Calculated properties

## B1 silver fluoride
DFT (r2SCAN) results
remark: doubtful
density of states within about 0.2 eV of the Fermi level: 0.084 states/eV per atom

## titanium (space group P6/mmm), +1.6% biaxial strain in the (11-20) plane, other dimensions held
DFT-LDA results
density of states within about 0.2 eV of the Fermi level: 0.996 states/eV per atom
energy relative to the unstrained cell: 7.467 meV/atom
mean in-plane stress, positive in tension: 4.565 GPa

## niobium phosphide (space group Fm-3m)
PW91 results
density of states within about 0.2 eV of the Fermi level: 0.708 states/eV per atom

## CuZnGe$_{2}$O$_{6}$ (space group R3)
PBE+U results
remark: doubtful
density of states within about 0.2 eV of the Fermi level: 0.440 states/eV per atom
largest spin moment on one atom: 0.594 μB

## vanadium dioxide(R)
DFT (PBE) results
remark: doubtful
density of states within about 0.2 eV of the Fermi level: 0.812 states/eV per atom

## Hf$_{3}$TiN$_{4}$ (space group Pm-3m), +3% biaxial strain in the (001) plane
DFT (PBEsol) results
density of states within about 0.2 eV of the Fermi level: 0.390 states/eV per atom
energy relative to the unstrained cell: 35.76 meV/atom
mean in-plane stress, positive in tension: 16.96 GPa

## VWC$_{2}$ (space group Pmm2)
DFT (r2SCAN) results
density of states within about 0.2 eV of the Fermi level: 0.716 states/eV per atom
mean Fermi velocity: 2.997 10⁵ m/s

## rock-salt ZrN (space group Fm-3m), +1.2% biaxial strain in the (001) plane
PBEsol+SOC results
density of states within about 0.2 eV of the Fermi level: 0.341 states/eV per atom
mean Fermi velocity: 9.845 10⁵ m/s